DFT results

When an N atom (in C16H41HfN4; bonded to H, 2 C and Hf; donating an H bond to O) of reacted Hf(NEt2)4 (turned into C16H41HfN4 (with H from the slab, on O)) on a-SiO₂ with OH coverage of 4.1 nm⁻² (coverage 0.34 per nm²) is calculated with r²SCAN+rVV10 (remark: one small patch, and a learned potential made the glass; the surface is metastable, as it has a lower form; other products may be lower), the bond length N-H is 1.02 Å, the bond length N-C is 1.49 Å, the bond length N-Hf is 2.45 Å, the hydrogen-bond length from H to its acceptor (donated to O) is 2.12 Å and the height above the adsorbate-free surface's top heavy atom is 2.3 Å.
When a surface N atom (bonded to 2 H and N; 0.6 Å below the adsorbate-free surface's top heavy atom) beside reacted XeF2 (split into Xe (with no bond to the surface), F (with no bond to the surface) and F (on Si)) on β-Si3N4(0001) with 6.0 NH2 and 6.0 NH per nm² (coverage 0.67 per nm²) is calculated with r²SCAN+rVV10 (remark: other products may be lower), the bond length N-H is 1.02 Å and the bond length N-N is 1.45 Å.
We ran r²SCAN+rVV10 on an N atom (in C10H31N5Ta; bonded to H, 2 C and Ta; donating an H bond to O) of reacted Ta(NMe2)5 (turned into C10H31N5Ta (with H from the slab, on Hf and O)) on hydroxylated monoclinic HfO2(-111), with 2.3 terminal OH and 2.3 bridging OH per nm² (coverage 0.76 per nm²) (remark: other products may be lower) and found that its bond length N-H is 1.02 Å, its bond length N-C is 1.47 Å, its bond length N-Ta is 2.51 Å, its hydrogen-bond length from H to its acceptor (donated to O) is 2.28 Å and its height above the adsorbate-free surface's top heavy atom is 1.4 Å.
We ran r²SCAN+rVV10 on an N atom (in C6H19N3Sn; bonded to H, 2 C and Sn; donating an H bond to O) of reacted Sn(NMe2)4 (split into C6H19N3Sn (with H from the slab, on Si) and C2H6N (on Si)) on Si(100)-2×1 surface saturated with H–Si–Si–OH dimers, all oriented the same way within a row (coverage 0.85 per nm²) (remark: other products may be lower) and found that its bond length N-H is 1.08 Å, its bond length N-C is 1.47 Å, its bond length N-Sn is 2.22 Å, its hydrogen-bond length from H to its acceptor (donated to O) is 1.51 Å and its height above the adsorbate-free surface's top heavy atom is 1.7 Å.
When an N atom (bonded to H, C and N, and to Ru of the surface) of intact adsorbed benzotriazole on pristine ruthenium (0001) substrate (coverage 0.99 per nm²) is calculated with r²SCAN+rVV10, the bond length N-H is 1.02 Å, the bond length N-C is 1.42 Å, the bond length N-N is 1.50 Å, the bond length N-Ru (to the surface) is 2.26 Å and the height above the adsorbate-free surface's top heavy atom is 2.1 Å.
When an N atom (bonded to 2 H and N) of intact adsorbed N2H4 on clean α-Al₂O₃(0001) surface (coverage 0.73 per nm²) is calculated with r²SCAN+rVV10, the bond length N-H is 1.02 Å, the bond length N-N is 1.48 Å and the height above the adsorbate-free surface's top heavy atom is 2.6 Å.